Computed values

Formula; Space group; Method; Remark; Formation energy per atom [eV/atom]
GaInLa₃Pt₃Sn; Pm; PBEsol; -; -1.03
AgAu₅Sb₄Sn₄; P-1; PBEsol; -; -0.11
Pd4AgAu3Zn2; Amm2; PBEsol; -; -0.31
ordered ScTe₀.₅S₀.₅; P6₃/mmc; MACE-MPA-0 (machine-learned potential); -; -1.57
Bi₃ScSe₆; P2₁/m; LDA; doubtful: it includes the strain energy of another functional's geometry; -0.68
La4Ti2N4TeS3; Amm2; HSE06; -; -1.94
AlSb₂Sr₆; P-62m; BLYP; doubtful: it includes the strain energy of another functional's geometry; -0.76
ordered Rb₂Al₁.₅In₀.₅Ga; Imm2; PBEsol; -; -0.04
MgPd₄Pt₄; I4/mmm; BLYP; doubtful: it includes the strain energy of another functional's geometry; -0.20
AgCuS₄SnZn; P2₁; r2SCAN; -; -0.50
Ga₆MoNbZr₈; I-42m; HSE06; -; -0.55
Co₃GeMn₂; P-3m1; HSE06; doubtful: it includes the strain energy of another functional's geometry; -0.12
ordered Sn₀.₂Si₀.₈; Imm2; WC; doubtful: it includes the strain energy of another functional's geometry; 0.08
Ti3Si5Ge; C2; HSE06; -; -0.53
La3Zn2Sn2; Immm; WC; doubtful: it includes the strain energy of another functional's geometry; -0.58
Cr₆W₇; R-3m; LDA; doubtful: it includes the strain energy of another functional's geometry; 0.12
Al₄Cu₂Ti₃; C2/m; BEEF-vdW; doubtful: it includes the strain energy of another functional's geometry; -0.33
Ta₃W₈Zr; P3m1; HSE06; -; 0.02
ordered NbCu₂Al₀.₇₅Ga₀.₂₅; I4/mmm; BEEF-vdW; -; -0.08
HfRu₃Zr₂; P-3m1; r2SCAN; -; -0.78
LiScTiRuO6; P21; vdW-DF; doubtful: it includes the strain energy of another functional's geometry; -2.67
Pd₁₆ScZr; C2/m; HSE06; doubtful: it includes the strain energy of another functional's geometry; -0.54
LuVO3; Pnma; rMS-RPBEl; doubtful: it includes the strain energy of another functional's geometry; -2.81
Ge₂PdY₃Zn₃; P-62m; PET-OMat-S (machine-learned potential); -; -0.75
Mn4Rh3AuSb4; P-43m; BEEF-vdW; -; -0.21
Ni2SnSb; P-6m2; MACE-MPA-0 (machine-learned potential); -; -0.27
S₄SnV; C2/m; LDA; doubtful: it includes the strain energy of another functional's geometry; -0.65
Al₂CTa₃; P4₁32; PET-MAD-S 1.6 (machine-learned potential); -; -0.55
Cr₈Ru; I4/mmm; optB86b-vdW; doubtful: it includes the strain energy of another functional's geometry; 0.05
Ge₂O₈SiTi; Pmmm; LAK; doubtful: it includes the strain energy of another functional's geometry; -2.44
barium antimonate; P-31m; PBEsol; -; -2.02
FeMnTi₂; Fm-3m; PBEsol; -; -0.39